{"formula": "melt-quenched amorphous InGaZnO4 (quench rate 3 K/ps)", "case": "Zn atom (bonded to 3 O; to 4 O without the defect; 2.89 Å from the defect) at interstitial H (charge -1; as a hydroxyl; nearest metals Zn at 2.3 Å, Zn at 2.6 Å, Zn at 2.6 Å, In at 2.7 Å and Zn at 2.9 Å)", "xc": "HSE06 on r2SCAN geometries", "remark": "such values missed their lab check; a learned potential made the glass; metals trap two of the electrons, and in HSE06 such forms are almost never as stable as charge +1; includes a lasting rearrangement of the glass", "quadrupole coupling C_Q of ⁶⁷Zn [MHz]": 7.8}